First-principles data

Compound & Symmetry & Functional & Remark & ΔE$_{mix}$ vs. Pc GeSiO$_4$ and Pc SnSiO$_4$ [meV per atom] \\
\hline
ordered Sn$_{0.25}$Ge$_{0.25}$Si$_{0.5}$O$_2$ & P1, #1 & SCAN & doubtful: it includes the strain energy of another functional's geometry & 5.007 \\